Calculated properties

With r²SCAN+rVV10, we obtain for a Sn substitutional on W in hP12-tungsten diboride (on 1 of 16 sublattice sites) a substitution energy of 5.48 eV.
Calculations on Nb2TaN3 (P-3m1) with optB88-vdW yield an average DOS within approximately ±0.4 eV of the Fermi level of 0.202 states/eV per atom.
Calculations on double perovskite Ba2NiMoO6 (Fm-3m) with GGA-PBEsol yield a ΔH_f of -2.33 eV/atom.
Calculations on CdZn2S2Se (R3m) with GW (G₀W₀@PBEsol) yield a computed lowest direct bandgap of 1.638 eV.
Calculations on the (010) surface of Sr2FeNbO6 (P21/c) (5.6 Å film) with HISS (remark: not the ground state) yield a CBM depth below vacuum of 1.71 eV.
With GGA-PBEsol, we obtain for the (100) surface of Ni7In3 (C2/m) (6.5 Å film) an average DOS within approximately ±0.2 eV of the Fermi level of 1.150 states/eV per atom.
With GGA-PBEsol, we obtain for a (10-10) slab of NiSn2F6 (P-3) (10.1 Å thick layer) a maximum site-projected spin moment of 1.641 μ_B.
Calculations on a Pd substitutional on Ru (8-fold site) in Ru5WSi4 (P4/mmm) (20% Pd doping) with HSE (remark: doubtful) yield an average DOS within approximately ±0.4 eV of the Fermi level of 0.277 states/eV per atom.
With MGGAC, we obtain for a (110) slab of Fe2NbTi3 (P4/mmm) (6.2 Å thick layer) an average DOS within approximately ±0.2 eV of the Fermi level of 0.752 states/eV per atom.
With r²SCAN, we obtain for SnAg2Y2 (P4/mbm) an average DOS within approximately ±0.2 eV of the Fermi level of 0.548 states/eV per atom.
With HSE, we obtain for the (100) surface of Pt2Sn (I4/mmm) (9.8 Å film) (remark: doubtful: it includes the strain energy of another functional's geometry) a surface formation energy of 1.35 J m-2.
With GGA-PBEsol, we obtain for an Ir substitutional on Ni (site 1 of 2) in Ni4SrO8 (R-3m) (on 1 of 8 sublattice sites) an a of 5.735 angstrom, a c-axis length of 17.51 angstrom, an average of the 6 shortest interatomic distances from the doping site of 1.984 angstrom and a volume change per atom of 2.600 %.
With GGA-PBEsol, we obtain for a P substitutional on S (site 1 of 2) in CdCu2GeS3Te (Cm) (on 1 of 12 sublattice sites) a computed HOMO-LUMO energy gap ΔE_HL of 0.000 eV.
Calculations on the (10-10) surface of Be2Ru (P63/mmc) (11.2 Å film) with r²SCAN yield a nearest-neighbor distance averaged over all atoms of 2.239 angstrom, a distance between the top and bottom atomic planes of the slab of 10.09 angstrom and a minimum interatomic distance of 2.040 angstrom.
With EAM (force field), we obtain for Cu2MoTi3 (P4/mmm) (remark: doubtful: it relaxed to a cell whose proportions differ from the given one's by over 8%; without LO-TO splitting) a highest-frequency Γ mode without LO–TO splitting of 251 cm-1.
With N12, we obtain for a (10-10) slab of TaTi2C2N (P-3m1) (10.6 Å thick layer) (remark: doubtful: it includes the strain energy of another functional's geometry) a surface formation energy of 3.60 J m-2.
With HSE, we obtain for O substituting for F in K5H4F (Immm) (1 in 5) a computed widest DOS gap near the Fermi level E_F of 2.673 eV, a computed HOMO-LUMO energy gap ΔE_HL of 2.020 eV, a total spin moment m_s of the cell of 1 μ_B and a maximum site-projected spin moment of 0.949 μ_B.
Calculations on Pb3Sn5Ca4Eu2 (C2) with GGA-PBEsol yield a D_calc of 6.506 g cm⁻³, a nearest-neighbor distance averaged over all atoms of 3.052 angstrom, an a of 6.397 angstrom, a cell parameter along the b axis of 20.93 angstrom, a c-axis length of 6.411 angstrom and an angle between the a and c axes of the conventional cell of 93.04 deg.
Calculations on Rh2Ta (Cmmm) with BEEF-vdW yield an average DOS within approximately ±0.2 eV of the Fermi level of 0.509 states/eV per atom.
With GGA-PBEsol, we obtain for Br substituting for Te in Pd6SnTe2 (P31m) (1 in 12) an average DOS within approximately ±0.4 eV of the Fermi level of 0.436 states/eV per atom.
With PBEsol+SOC, we obtain for a (100) slab of Mn2DyGe2 (I4/mmm) (3.9 Å thick layer) an average DOS within approximately ±0.2 eV of the Fermi level of 1.765 states/eV per atom, a maximum site-projected spin moment of 4.448 μ_B and a largest absolute orbital contribution to an atom's magnetic moment of 2.919 μ_B.
With SevenNet-l3i5 (machine-learned potential), we obtain for La2CoCuO6 (R-3) a volume of 11.9 Å³ per atom.
With OFR2, we obtain for ZrHf2C3 (I4/mmm) an average DOS within approximately ±0.2 eV of the Fermi level of 0.133 states/eV per atom.
Calculations on the (11-20) surface of SrNiCuSi (R3m) (4.0 Å film) with DFT-LDA yield an average DOS within approximately ±0.2 eV of the Fermi level of 0.958 states/eV per atom.
With r²SCAN, we obtain for In9Au3Sr2Ba (Fmm2) a ΔH_f of -0.58 eV/atom.
With GGA-PBEsol, we obtain for CdMgO2 (Pmmn) a Debye temperature from elastic constants of 500.2 K.
Calculations on FeCo4Pt6Cu (Pmm2) with MACE-MPA-0 (machine-learned potential) yield a ΔH_f of -0.12 eV/atom.
With optPBE-vdW, we obtain for a (101) slab of Cu2Ba3O6 (I4/mmm) (3.8 Å thick layer) a workfunction of 4.36 eV.
With GGA-PBEsol, we obtain for Zn4PdSc (F-43m) an average DOS within approximately ±0.4 eV of the Fermi level of 0.667 states/eV per atom.
With r²SCAN, we obtain for Bi2GdO4Cl (P4/mmm) a maximum site-projected spin moment of 6.746 μ_B.
With MACE-MPA-0 (machine-learned potential), we obtain for a (001) slab of Rh3Sr2Sb4 (Fmmm) (6.6 Å thick layer) a surface formation energy of 0.24 J m-2.
Calculations on a (10-11) slab of Ag2CaLi2As2 (R-3m) (11.2 Å thick layer) with GGA-PBEsol yield a CBM depth below vacuum of 3.41 eV.